First-principles data

compound, system, method, remark, result
bare Cu(100), "C atom (in C2H5; bonded to 2 H and C, and to 2 Cu of the surface) of the adsorbed product of the step ZnEt2 → ZnEt* + Et*, coverage 0.99 per nm²", PBEsol ΔSCF on r²SCAN+rVV10 geometries, "its lab check passed, but had no case like this; the product may have lower forms", "EB(C 1s) (EF = 0, calibrated to one experimental line) 283.56 eV"
"fourth transition structure for aqueous-phase cleavage of Zr-O in Zr(OH)F₂-OZr(OH)₃ by H₃PO₄, as a cluster model of ZrO₂", "3 further explicit waters, etchant at 1 mol/L, a path on which the metal first binds the new group; at this point: Zr-O breaks", B3LYP-D4/C-PCM, -, length of the Zr–O bond to the leaving group 2.963 Å; abs(ν_imag) 95 1/cm